First-principles data

| formula | symmetry | case | theory | remark | result |
|---|---|---|---|---|---|
| β-Ga2O3 | C2/m | Cl_O-Ca_Ga associate, charge +1, spin 1/2, on the O site with 3 Ga at a mean 1.91 Å and the Ga site with 6 O at a mean 2.00 Å, about C1 symmetry, nucleus: O with 3 Ga at 1.86 to 1.96 Å, 2.71 Å from the atom with the most spin | r²SCAN on HSE06 geometries | in a test radical the isotropic part was over 25% off the all-electron value | isotropic hyperfine parameter a for ¹⁷O -11.4 MHz; axial component of the ¹⁷O hyperfine tensor, (A∥ − A_iso)/2 -11.8 MHz |
| AlSb (F-43m) with Cd on 6.25% of the Al sites (1.1×10²¹ cm⁻³) | - | periodic array of neutral dopants, at the undoped r2SCAN+rVV10 lattice, no spin-orbit coupling | HSE06 on r²SCAN geometries | not checked against measurements | distance of E_F below the VB edge 0.246 eV; energy difference between the conduction band edge and the Fermi level (E_c − E_F) 1.898 eV |
| amorphous In-Ga-Zn oxide (In:Ga:Zn = 2:1:2) | - | In atom (bonded to 5 O at 2.08 to 2.57 Å), defect-free, quenched sample 6 | r²SCAN | such values missed their lab check, which had only other elements; a learned potential made the glass; the sign means little, as η is near 1 | nuclear quadrupole interaction constant C_Q(¹¹⁵In) 249 MHz; EFG asymmetry parameter η 0.99 |
| elementary step CH3N(CH3)CH2CHN(CH3)CH3* → CH3N(CH3)CH2CH* + N(CH3)2* on CoSi2(110) with mixed Co/Si termination | - | - | r²SCAN+rVV10//rev-vdW-DF2 | not checked against measurements | reaction energy relative to isolated adsorbed species, without coadsorbate interactions -1.00 eV |